Computed values

strontium tin sulfide Sr<sub>2</sub>SnS<sub>3</sub> (Immm, orthorhombic) by r2SCAN+rVV10 -> K/μ 1.78, longitudinal wave velocity 4.91 km/s, shear sound velocity 2.78 km/s, mean sound velocity v<sub>m</sub> 3.09 km/s, Debye temperature (Θ<sub>D</sub>) 309 K, lower limit of lattice thermal conductivity 0.66 W/m-K
Nb<sub>4</sub>AuC<sub>2</sub>Se (P-6m2, hexagonal) by r2SCAN -> Nb 4d partial density of states at the Fermi level per eV per Nb atom 0.73, Au 5d partial density of states at the Fermi level per eV per Au atom 0.14, C 2p partial density of states at the Fermi level per eV per C atom 0.069, Se 4p partial density of states at the Fermi level per eV per Se atom 0.14